| Formula | Space group | Theory | Result |
|---|---|---|---|
| monoclinic sodium aluminum hexafluoride | - | DFT-r2SCAN | bulk modulus K 58 GPa |
| pyrochlore Lu2V2O7 | Fd-3m | DFT-r2SCAN | atomic volume 11.0 Å³/atom |